DFT results

non-crystalline In–Ga–Zn oxide with [In]:[Ga]:[Zn] = 3:2:1, O atom (bonded to 2 Ga and 1 Zn; 3.59 Å from the defect) at an O vacancy (charge 0; the missing O was bonded to 2 In, 1 Ga and 1 Zn; nearest metals In at 1.7 Å, Ga at 1.8 Å, Zn at 2.2 Å, In at 2.4 Å and In at 3.4 Å)
functional: HSE06 on r2SCAN geometries
remark: such values missed their lab check; a learned potential made the glass
¹⁷O quadrupolar coupling constant C_Q: 5.73 MHz